First-principles data

RPBE predicts that diffusion of the pair of substitutional S and a vacancy on Ni sites along the coincidence interface of NiAl(110) with Ta-terminated WC-type TaN(0001) (matched at 13:20 surface cells, rotated by 16.1°, TaN strained by 1.5% and -0.6%) (remark: the same calculation in r2SCAN missed its lab check; an idealized interface) has a segregation energy from the same defect in bulk NiAl (negative if bound) of -2.33 eV.
DFT-r2SCAN predicts that diffusion of the interstitial C along the coincidence interface of NiAl(110) with N-terminated wurtzite AlN(000-1) (matched at 8:11 surface cells, rotated by 12.4°, AlN strained by 3.7% and -2.7%) (remark: this method missed its lab check; an idealized interface; some host atoms leave their sites in the lowest form) has a segregation energy from the same defect in bulk NiAl (negative if bound) of -1.94 eV.